{"formula": "Co1 Ga2 Hf6", "sg": "No. 189", "xc": "GGA-PBE", "magnetization M [μ_B/atom]": 0.00}
{"formula": "H1 I1 Na2 O1", "sg": "No. 15", "xc": "GGA-PBE", "magnetization M [μ_B/atom]": 0.00}
{"formula": "B2 Cu1 Li1 Ni2", "sg": "No. 171", "xc": "r²SCAN", "magnetization M [μ_B/atom]": 0.00}
{"formula": "Au1 Br6 Cs2 Cu1", "sg": "No. 123", "xc": "r2SCAN+rVV10", "magnetization M [μ_B/atom]": 0.00}
{"formula": "RbKIn2Se4", "sg": "P4/mcc", "xc": "r2SCAN+rVV10", "magnetization M [μ_B/atom]": 0.00}
{"formula": "Cr1 H3", "sg": "No. 167", "xc": "r²SCAN", "magnetization M [μ_B/atom]": 0.00}
{"formula": "Li1 Mn1 S4 Sn1", "sg": "No. 91", "xc": "r²SCAN", "magnetization M [μ_B/atom]": 0.00}
{"formula": "Gd2 Hg1 Pd4 Pt1", "sg": "No. 65", "xc": "r²SCAN", "magnetization M [μ_B/atom]": 0.00}
{"formula": "Heusler ScPt₂Al", "xc": "GGA-PBE", "magnetization M [μ_B/atom]": 0.00}
{"formula": "Ag1 S2 Tl1", "sg": "No. 26", "xc": "HSE", "magnetization M [μ_B/atom]": 0.00}
{"formula": "eta-Nb₃Ni₂Si", "xc": "r²SCAN", "magnetization M [μ_B/atom]": 0.00}
{"formula": "Ir1 Lu1 Se3", "sg": "No. 62", "xc": "r²SCAN", "magnetization M [μ_B/atom]": 0.00}
{"formula": "F6 Mn1 Pb2", "sg": "No. 12", "xc": "r2SCAN+U", "magnetization M [μ_B/atom]": 0.00}
{"formula": "Li1 Mg2 Y1", "sg": "No. 225", "xc": "r²SCAN", "magnetization M [μ_B/atom]": 0.00}
{"formula": "ilmenite CdTiO3", "sg": "R-3", "xc": "HSE", "magnetization M [μ_B/atom]": 0.00}
{"formula": "Na2 Nb1 O6 Ru1", "sg": "No. 14", "xc": "r2SCAN+rVV10", "magnetization M [μ_B/atom]": 0.00}
{"formula": "Ca1 N2 Si1", "sg": "No. 92", "xc": "r²SCAN", "magnetization M [μ_B/atom]": 0.00}
{"formula": "H4 Mn1 Na1 O4", "sg": "No. 2", "xc": "r2SCAN+U+rVV10", "remark": "the magnetic order is undecided", "magnetization M [μ_B/atom]": 0.40}
{"formula": "O4 Te1 Th1", "sg": "No. 13", "xc": "r2SCANh", "magnetization M [μ_B/atom]": 0.00}
{"formula": "Al3 Ge1 Ni2 Sc3", "sg": "No. 174", "xc": "r²SCAN", "magnetization M [μ_B/atom]": 0.00}
{"formula": "As1 K1 Pd2", "sg": "No. 166", "xc": "r²SCAN", "magnetization M [μ_B/atom]": 0.00}
{"formula": "Br6 Hf2 Te1", "sg": "No. 12", "xc": "r2SCAN+rVV10", "magnetization M [μ_B/atom]": 0.00}
{"formula": "K2V(BO3)2", "sg": "R-3m", "xc": "r2SCAN+rVV10", "remark": "the magnetic order is undecided", "magnetization M [μ_B/atom]": 0.09}
{"formula": "hexagonal antiperovskite Ba₃BiN", "xc": "r²SCAN", "magnetization M [μ_B/atom]": 0.00}
{"formula": "Ca4 N4 Ti1", "sg": "No. 2", "xc": "HSE", "magnetization M [μ_B/atom]": 0.00}
{"formula": "LaCu3Ru4O12", "sg": "Im-3", "xc": "r²SCAN", "magnetization M [μ_B/atom]": 0.20}
{"formula": "Ag2UTcO6", "sg": "R-3", "xc": "r²SCAN", "magnetization M [μ_B/atom]": 0.00}
{"formula": "Li4 Mg1 O6 Rh1", "sg": "No. 5", "xc": "r²SCAN", "magnetization M [μ_B/atom]": 0.00}
{"formula": "Lu1 Mg2", "sg": "No. 227", "xc": "r²SCAN", "magnetization M [μ_B/atom]": 0.00}
{"formula": "Mn2 O1 Sb3 Ti3", "sg": "No. 193", "xc": "r²SCAN", "magnetization M [μ_B/atom]": 0.00}
{"formula": "Au1 Cl4 Cs2", "sg": "No. 65", "xc": "HSE", "magnetization M [μ_B/atom]": 0.00}
{"formula": "F3 Ti1", "sg": "No. 80", "xc": "r2SCAN+U", "magnetization M [μ_B/atom]": 0.00}